r²SCAN on r²SCAN+rVV10 geometries gives a surface As atom (bonded to S and 2 Ga; level with the surface's top heavy atom; one of 4 alike) of GaAs(100)-(2×2), ending in As-S pairs a Bader charge of As (ground state) of -0.10 e and a Bader charge of As (with the core hole, counting its charge) of -0.21 e.